Computed values

PBE run on K₂ClF (P4/mmm) (remark: doubtful: the cell and its end members may not have kept one structure) finished: alloy formation enthalpy from the Fm3̄m parent compounds KCl and KF = 94.48 meV/atom
PBE run on K4Cl3F (Pm-3m) (remark: doubtful: the cell and its end members may not have kept one structure) finished: alloy formation enthalpy from the Fm3̄m parent compounds KCl and KF = 59.45 meV/atom